Simulation summary

r2SCAN+rVV10 run on K3As2Te4 (C2/c) finished: mean atoms-in-molecules (AIM) basin volume for K = 23.5 Å³, mean atoms-in-molecules (AIM) basin volume for As = 25.5 Å³, mean atoms-in-molecules (AIM) basin volume for Te = 54.5 Å³